[PET-OMat-S (machine-learned potential)] monoclinic Ni2VCa2 (C2/m): compression modulus = 56 GPa
[hybrid DFT (HSE06)] trigonal PbMg2S3 (P-3m1), (0001) biaxial strain, ε_∥ = +2%, ε_⊥ = 0: calculated direct gap E_g,dir = 2.442 eV